DFT results

We ran HSE12s on CaAg5Mg (#119) and found that its DOS near E_F (about ±0.2 eV) is 0.339 states/eV per atom.

When ScAgCd2 (#225) ((111) plane strained biaxially by -0.8%) is calculated with WC, the DOS near E_F (about ±0.2 eV) is 0.446 states/eV per atom and the mean Fermi speed is 5.672 10⁵ m/s.